Simulation summary

crystal & system & method & remark & thermodynamic threshold (T = 0 K) [eV] \\
\hline
gas-phase ion-pair formation e⁻ + MeOH → CH3⁺ + OH⁻ + e⁻ & parent molecule: methanol & ωB97M-V//ωB97X-D3(BJ) & not checked against measurements & 11.93 \\
the gas-phase dissociative ionization e⁻ + NbH → Nb + H⁺ + 2 e⁻ & - & CCSD(T)//ωB97X-D3(BJ) & not checked against measurements & 16.29 \\
electron-induced heterolytic cleavage AlI$_2$ → AlI⁺ + I⁻ in the gas phase & - & r2SCAN-D4//ωB97X-D3(BJ) & not checked against measurements & 7.49 \\
e + P(NH$_2$)$_2$ → NH$_2$ + P(NH$_2$)+ + 2e (dissociative ionization, gas phase) & - & CCSD(T)//ωB97X-D3(BJ) & not checked against measurements & 10.74 \\
gas-phase EI fragmentation pathway CF$_3$CH$_2$OH + e⁻ → OCH$_2$CF$_3$ + H⁺ + 2e⁻ & parent molecule: 2,2,2-trifluoroethanol & CCSD(T)//ωB97X-D3(BJ) & - & 18.16 \\
the gas-phase dissociative ionization e⁻ + BiMe3 → BiMe2 + CH3⁺ + 2 e⁻ & - & B2GP-PLYP-D3(BJ)//ωB97X-D3(BJ) & not checked against measurements & 11.89 \\
electron-induced heterolytic cleavage SiCl$_2$(OSiH$_3$) → SiCl(OSiH$_3$)⁺ + Cl⁻ in the gas phase & - & CCSD(T)//ωB97X-D3(BJ) & not checked against measurements & 8.31 \\
gas-phase dissociative electron attachment e⁻ + SnEt2 → SnEt + C2H5⁻ & - & ωB97M-V//ωB97X-D3(BJ) & not checked against measurements & 2.39 \\
process MoH$_2$F$_4$(g) + e⁻ → MoHF$_4$⁺(g, rearranged) + H(g) + 2e⁻ & - & PBE0-D3(BJ)//ωB97X-D3(BJ) & not checked against measurements; lacks the spin-orbit correction & 10.79 \\
gas-phase ion-pair formation e⁻ + GaMe2(OSiH3) → GaMe(OSiH3)⁺ + CH3⁻ + e⁻ & - & CCSD(T)//ωB97X-D3(BJ) & not checked against measurements & 9.82 \\
gas-phase dissociative electron attachment e⁻ + MoCpMe(CO)3 → MoMe(CO)3⁻ + Cp & - & PBE0-D3(BJ)//ωB97X-D3(BJ) & not checked against measurements & 1.25 \\
dissociative attachment process e + BaCl$_2$ → Cl⁻ + BaCl in the gas phase & - & CCSD(T)//ωB97X-D3(BJ) & not checked against measurements & 1.41 \\
gas-phase dissociative ionization e⁻ + Zr(OMe) → Zr + OCH3⁺ (rearranged) + 2 e⁻ & - & CCSD(T)//ωB97X-D3(BJ) & not checked against measurements; an atom's spin-orbit lowering may be too small & 12.09 \\
dissociative electron capture by Ti(SH)$_4$ in the gas phase giving Ti(SH)$_3$ + SH⁻ & - & CCSD(T)//ωB97X-D3(BJ) & not checked against measurements; some of this molecule's thresholds have a large triples correction & 0.99 \\
gas-phase dissociative ionization e⁻ + PbMe2 → PbMe + CH3⁺ + 2 e⁻ & - & B2GP-PLYP-D3(BJ)//ωB97X-D3(BJ) & not checked against measurements & 11.61 \\
electron-impact ion-pair formation of Ge⁺ and O⁻ from gas-phase GeO & - & PBE0-D3(BJ)//ωB97X-D3(BJ) & not checked against measurements & 12.92 \\
dissociative attachment process e + CBrI → I⁻ + CBr in the gas phase & - & ωB97M-V//ωB97X-D3(BJ) & not checked against measurements & -1.01 \\
dissociative electron capture by gaseous CF$_3$CH=CHF to yield CHFCHCF$_2$ and F⁻ & parent molecule: (E)-1,3,3,3-tetrafluoropropene & CCSD(T)//ωB97X-D3(BJ) & not checked against measurements & 1.69 \\
NH$_2$⁻ formation from gaseous GaCl$_2$(NH$_2$) by electron-induced ion-pair dissociation, leaving GaCl$_2$⁺ & - & B2GP-PLYP-D3(BJ)//ωB97X-D3(BJ) & not checked against measurements & 11.15 \\
gas-phase dissociative ionization e⁻ + Ti(NHMe)(OMe)3 → Ti(OMe)3⁺ + NHMe + 2 e⁻ & - & PBE0-D3(BJ)//ωB97X-D3(BJ) & not checked against measurements & 9.69 \\
EI fragmentation BCl(NH$_2$)$_2$ + e⁻ → [NH$_2$]⁺ + BCl(NH$_2$) + 2e⁻ (gas phase) & - & CCSD(T)//ωB97X-D3(BJ) & not checked against measurements & 16.60 \\
the gas-phase ion-pair formation e⁻ + SnCl(NH2)2 → Sn(NH2)2⁺ + Cl⁻ + e⁻ & - & CCSD(T)//ωB97X-D3(BJ) & not checked against measurements & 7.01 \\
gas-phase dissociative ionization e⁻ + Hacnac → CH3NHC(CH2)CHC(O)CH3⁺ (rearranged) + H + 2 e⁻ & parent molecule: 4-methylamino-3-penten-2-one & PBE0-D3(BJ)//ωB97X-D3(BJ) & - & 10.70 \\
the gas-phase dissociative electron attachment e⁻ + AsO2H → AsO2⁻ + H & - & r2SCAN-D4//ωB97X-D3(BJ) & not checked against measurements & -1.00 \\
gas-phase dissociative ionization e⁻ + Cu(PMe3) → Cu + PMe3⁺ + 2 e⁻ & - & ωB97M-V//ωB97X-D3(BJ) & not checked against measurements & 8.57 \\
Ir(allyl)(g) + e⁻ → Ir(g) + allyl⁻(g) & - & B2GP-PLYP-D3(BJ)//ωB97X-D3(BJ) & not checked against measurements; includes a large, rough spin-orbit shift & 2.89 \\
gas-phase dissociative ionization e⁻ + MgH(OiPr) → Mg(OiPr) + H⁺ + 2 e⁻ & - & CCSD(T)//ωB97X-D3(BJ) & not checked against measurements & 16.56 \\
electron-induced heterolytic cleavage FeI(CO)$_4$ → Fe(CO)$_4$⁺ + I⁻ in the gas phase & - & B2GP-PLYP-D3(BJ)//ωB97X-D3(BJ) & not checked against measurements; a ground state's spin is unsure & 7.00 \\
gas-phase dissociative ionization e⁻ + IrCp(OH2) → Ir(OH2) + Cp⁺ + 2 e⁻ & - & B2GP-PLYP-D3(BJ)//ωB97X-D3(BJ) & not checked against measurements; includes a large, rough spin-orbit shift; a ground state's spin is unsure & 11.83 \\
the gas-phase dissociative ionization e⁻ + Pt(CO)2(SMe2) → Pt(CO)(SMe2)⁺ + CO + 2 e⁻ & - & B2GP-PLYP-D3(BJ)//ωB97X-D3(BJ) & not checked against measurements & 8.86 \\
gas-phase dissociative ionization e⁻ + BMe(OMe) → BMe⁺ + OCH3 + 2 e⁻ & - & B2GP-PLYP-D3(BJ)//ωB97X-D3(BJ) & not checked against measurements & 13.39 \\
gas-phase dissociative ionization e⁻ + nPrSH → nPr⁺ (rearranged) + SH + 2 e⁻ & parent molecule: 1-propanethiol & ωB97M-V//ωB97X-D3(BJ) & not checked against measurements & 10.24 \\